Calculated properties

Compound; Case; Functional; Remark; Result
gaseous LaBr3; name: lanthanum tribromide; ωB97X-D3(BJ); -; zero-point energy 0.051 eV
substrate-free alpha-Ga₂O₃ film (R-3c corundum) with (01-12) orientation and 4 layers of cations; pristine surface, indexed using lattice parameters 5.0, 5.0 and 13.4 Å; r2SCAN+rVV10; "the same calculation in HSE06 missed its lab check; the k-mesh can miss a band edge"; ionisation energy (from the bulk band edge, mean of both faces) 7.21 eV
Ru_3 on α-Al₂O₃(0001) with 15.3 μ-OH per nm² (hydroxylated surface); unreacted on the surface; rev-vdW-DF2; the same calculation in r2SCAN+rVV10 missed its lab check; energy of the heaped or upright form less the flat-lying form -0.31 eV
non-crystalline InGaZnO₄ formed by cooling at 3 kelvin per picosecond; "O atom (bonded to 2 In and 1 Ga; 2.77 Å from the defect) at an O vacancy holding one H (charge +1; as H on metal; the missing O was bonded to 1 Ga and 2 Zn; nearest metals Ga at 1.5 Å, Zn at 2.0 Å, Zn at 2.6 Å, Ga at 2.9 Å and Ga at 2.9 Å)"; HSE06 on r2SCAN geometries; "such values missed their lab check; a learned potential made the glass; includes a lasting rearrangement of the glass"; quadrupole coupling C_Q of ¹⁷O 4.81 MHz